According to PBEsol on rescaled r²SCAN geometries, a free-standing (111) nanofilm (thickness 0.62 nm) of copper (Cu) in Fm-3m, no. 225 (3-atomic-layer slab, ordered N adsorption on the top side at a coverage of 9 × 10¹⁴ atoms/cm², conduction along [1-21] at 300 K) (remark: not checked against measurements) has a ballistic conductance per width of 6.20 G₀/nm, a ballistic conductance per cross-sectional area of 0.779 ×10¹⁵ S/m², a ratio to the bulk's ballistic conductance per area of 0.685, a ratio to the bulk's conductivity (at the same constant relaxation time) of 0.359 and a ratio to the clean film's ballistic conductance (along the same crystal direction) of 0.646.

According to scalar-relativistic Hartree-Fock, an isolated pair of neutral Mo and Tc atoms (lowest electronic state found, head-on collision, by centre-of-mass energy) (remark: not checked against measurements) has a distance of closest approach (at 10 eV) of 1.611 Å, a distance of closest approach (at 30 eV) of 1.364 Å, a distance of closest approach (at 100 eV) of 1.119 Å, a distance of closest approach (at 300 eV) of 0.906 Å, a distance of closest approach (at 1000 eV) of 0.676 Å and a distance of closest approach (at 3000 eV) of 0.4788 Å.

At the r²SCAN+rVV10 level, wurtzite-structure GaN containing 8.33 at.% magnesium and 8.33 at.% titanium relative to total cations ((0001) epitaxial film, -2% biaxial strain, alloy modeled by one Ga40Mg4Ti4N48 SQS) shows an effective coordination number of Ga of 4.0, a mean bond length of Ga of 1.927 Å, an effective coordination number of Mg of 4.0, a mean bond length of Mg of 2.020 Å, an effective coordination number of Ti of 4.0 and a mean bond length of Ti of 1.913 Å.

At the harmonic transition-state theory on optB88-vdW//rev-vdW-DF2 level, SiF2I(ads) → SiF2(ads) + I(ads) on hexagonal MoSi2(10-11) (Si termination) (remark: the same calculation in rev-vdW-DF2 missed its lab check on barriers; the surface itself rearranges) shows a log10 of the forward rate constant in s⁻¹ (200 °C) of 9.1, a log10 of the forward rate constant in s⁻¹ (300 °C) of 9.7, a log10 of the forward rate constant in s⁻¹ (400 °C) of 10.1 and a log10 of the backward rate constant in s⁻¹ (300 °C, per site at unit coverages) of 4.7.

At the HSE06 ΔSCF on r²SCAN geometries level, a Ga atom (neighbours O at 1.87, 1.88 and 1.97 Å; H at 1.57 Å; nearest metal Ga at 3.07 Å; 1.57 Å from the defect) at interstitial H (charge -1; as H on metal; nearest metals Ga at 1.6 Å, Ga at 2.2 Å, Ga at 2.5 Å, Ga at 2.6 Å and Ga at 3.2 Å) in am-Ga2O3 (remark: not checked against measurements; a learned potential made the glass; usually not the lowest form at this charge; includes a lasting rearrangement of the glass; without the cell's charged background, about 0.2 eV higher per unit of positive charge) shows a core-level Ga 2p binding-energy shift (relative to its element's mean in the defect-free film) of 0.11 eV.

According to r²SCAN-D4//ωB97X-D3(BJ), the dissociative (e, 2e) ionisation of an isolated Ru(allyl) molecule into a singly charged ruthenium cation and neutral allyl (remark: not checked against measurements; an atom's spin-orbit lowering may be too small) has a thermochemical threshold energy at 0 K of 10.17 eV.

According to ωB97M-V//ωB97X-D3(BJ), gaseous NiMe (name: methylnickel) (remark: a ground state's spin is unsure) has a change in the anion's energy on relaxing from the neutral's geometry of -0.02 eV.

At the transition-state theory on rev-vdW-DF2//r²SCAN+rVV10 level, bis(ethylcyclopentadienyl)ruthenium adsorbed on a full inhibitor layer of aniline (bound by aniline + OH* → C6H6N* + H2O; 2.3 per nm²), less one molecule per cell, on m-ZrO2(-111) hydroxylated with 4.5 bridging OH nm⁻² (at a gas pressure of 10 Pa, in a 1.33 nm² simulation cell) (remark: not checked against measurements; with estimated vibrations) shows a log10 of the equilibrium fractional coverage by the intact molecule, ignoring reactions (250 °C) of -5.2.

According to B2GP-PLYP-D3(BJ)//ωB97X-D3(BJ), the gas-phase dissociation Ta(O)Me → TaMe + O (remark: not checked against measurements) has a bond dissociation energy at 0 K of 8.13 eV.

According to DD-PBE0 + transition-state theory with r²SCAN prefactors, an O vacancy in amorphous In-Ga-Zn oxide (In:Ga:Zn = 2:1:3) (162-atom sample no. 3) (remark: a learned potential made the glass; not checked against measurements; a lower path may be missing) has an activation energy of the defect's diffusivity (charge +2, 100 to 400 °C) of 1.41 eV and a log10 of the diffusivity's Arrhenius prefactor in cm²/s (charge +2, 100 to 400 °C) of -0.9.

According to rev-vdW-DF2, adsorbed CH3NCH2 on Si–Ti-terminated C54-TiSi2(131) (lattice constants ordered a < b < c) has a shortest bond from adsorbate C to surface Si of 1.94 Å, a shortest bond from adsorbate N to surface Si of 1.86 Å, a shortest bond from adsorbate N to surface Ti of 2.23 Å, a longest C-H bond length within the adsorbate of 1.11 Å and a longest C-N bond length within the adsorbate of 1.48 Å.

According to scalar-relativistic Hartree-Fock, the isolated neutral Ca–Rb diatomic system (collision treated classically, repulsive wall only, lowest state found, as a function of relative translational energy) (remark: not checked against measurements) has a momentum-transfer cross section (at 100 eV) of 4.70 Å², a momentum-transfer cross section (at 300 eV) of 2.62 Å², a momentum-transfer cross section (at 1000 eV) of 1.25 Å² and a momentum-transfer cross section (at 3000 eV) of 0.597 Å².